Calculated properties

MgGa₂SnN₄ in I4̄2m was studied in DFT-HSE06, where its theoretical direct band gap equals 2.44 eV.
Within PBEsol, from the optical spectrum, Ac₅GeTe₄ in I4/m (wavelength: 555, thickness: 200) is found to have a plasma frequency of the conduction electrons of 3.95 eV.
Ca₃Bi₂Te₆ in R3̄m (temperature: 300) was studied in Boltzmann equation in PET-MAD, on a structure that the potential relaxed and DFT didn't, where its MLIP-BTE ⟨κ_lat⟩ at 300 K equals 1.59 W m-1 K-1, its lattice contribution to the thermal conductivity at 300 K, maximum over all directions (Boltzmann transport, machine-learnt potential) equals 2.23 W m-1 K-1, its orientation-averaged phonon thermal conductivity at 300 K excluding phonon-isotope scattering (BTE with MLIP force constants) equals 1.61 W m-1 K-1, its average phonon linewidth-to-frequency ratio at 300 K from the Boltzmann transport equation with a machine-learned interatomic potential equals 1.85 %, its wave-like tunneling fraction of κ_L at 300 K from the Boltzmann transport equation with a machine learning potential equals 12.80 % and its relative weight of the four-phonon channel in the scattering of phonons that carry heat, from MLIP-based Boltzmann transport at 300 K equals 8.6 %.
Within DFT-r2SCAN, NdGeSi in Imma is found to have an E_form of -0.65 eV/atom.
pseudowollastonite-type barium metagermanate in C2/c was studied in DFT-HSE06, where its total magnetic moment per atom equals 0.00 μB/atom.
Within DFT-r2SCAN, LaNd₃Ga₄O₁₂ in Pm is found to have a bulk modulus B_0 of 184 GPa.
Y₂Mn₂O₇ in Fd3̄m was studied in DFT-r2SCAN, where its calculated density equals 5.47 g/cm^3, its E_compound − E_competing phases equals -76 meV atom⁻¹ and its atomization energy per atom equals 6.09 eV/atom.
Within G₀W₀@r2SCAN, NaBaTeF in P4/nmm (start: r²SCAN) is found to have a minimum direct gap from r²SCAN-based G₀W₀ of 4.48 eV and an E_g,dir − E_g (G0W0 on r2SCAN) of 0.00 eV.
Within r2SCAN+U, SrV₄O₉ in P4/n is found to have a mean free path at which the normalized cumulative κ_ph reaches 0.5 at 600 K in r²SCAN+U BTE calculations of 20.3 nm and a four-phonon contribution to the total scattering rate of heat-carrying phonons at 600 K (BTE, r2SCAN+U) of 12.6 %.
ZrGe₂O₆ in P4₂/mnm was studied in HSE06 with spin-orbit coupling where it matters, at 300 K, where its HSE06 electron DOS mass equals 0.84 m0.
Within r2SCAN+rVV10, quasi-harmonic to first order, zinc-blende beryllium monosulfide in F4̄3m is found to have a direction-averaged linear expansion coefficient α_L(300 K) computed with the r2SCAN functional of 6.4 ×10⁻⁶ K⁻¹, a r²SCAN mean coefficient of linear thermal expansion (CLTE) between 300 and 1000 K of 8.7 ×10⁻⁶ K⁻¹, an average Grüneisen parameter at 300 K (r2SCAN) of 0.89 and a (∂P/∂T)_V at 300 K (r2SCAN) of 1.85 MPa/K.
The (100) surface plane of Ag₂CdSnSe₂S₂ in C2 was studied in DFT-r2SCAN, where its surface energy equals 0.44 J m⁻².
KSr₈ in I4/mmm was studied in DFT-r2SCAN, where its calculated density equals 2.34 g/cm^3, its atomization energy per atom equals 1.65 eV/atom and its N(E_F) equals 0.65 per eV per atom.
InTe in R3m was studied in a fit to the RPA's screening (on r2SCAN's bands), where its inverse range of the dielectric screening equals 1.14 Å⁻¹.
The (001) surface of Pd2Ge in I4/mmm was studied in DFT-r2SCAN, where its surface energy equals 1.23 J m⁻².
Ba₂Zn₇F₁₈ in P1̄ was studied in DFT-HSE06, where its theoretical direct band gap equals 6.78 eV.